Simulation summary

Compound & Space group & Case & Method & Remark & Calculated band gap E$_g$ [eV] & experiment \\
\hline
orthorhombic TaW$_3$Mo$_4$ & Pmmm, orthorhombic & same cell size and shape as TaV$_3$Mo$_4$ & hybrid DFT (HSE06) & - & 0.00 & - \\
orthorhombic Pt$_3$Si$_2$ & Cmcm, orthorhombic & - & HISS & - & 0.00 & - \\
hexagonal dihafnium sulfide & P6$_3$/mmc, hexagonal & under biaxial strain of -0.75% in the (0001) plane & MS-B86bl & - & 0.00 & - \\
Al4TiO8 & C2/m & - & DFT (r2SCAN) & - & 2.91 & - \\
cubic CaLaCoGa & F-43m, cubic & - & HSEsol & not the ground state & 0.00 & - \\
tetragonal ordered Ba$_{0.5}$Ca$_{0.5}$IrN & P-4m2, tetragonal & - & hybrid DFT (HSE06) & - & 0.00 & - \\
orthorhombic InAl$_2$PAs$_2$ & Immm, orthorhombic & - & vdW-DF3-opt2 & - & 0.00 & - \\
monoclinic Na$_2$LaBiTe$_4$ & P2/m, monoclinic & - & HISS & - & 1.96 & - \\
rhombohedral strontium selenide & R3m, rhombohedral & same cell size and shape as SrS & hybrid DFT (HSE06) & - & 2.96 & unstrained SrSe (phase not stated): band gap = 3.81 eV (2 K, indirect, X-Γ) \\
triclinic CdGaAlSSe$_3$ & P1, triclinic & under biaxial strain of -2% in the (001) plane & hybrid DFT (HSE06) & - & 3.01 & - \\
monoclinic NaRuO$_3$ & P2$_1$/m, monoclinic & - & PBEsol+SOC & - & 0.00 & - \\
trigonal CaBi$_2$O$_6$ & P-31m, trigonal & same cell size and shape as SrBi$_2$O$_6$ & hybrid DFT (HSE06) & - & 2.48 & - \\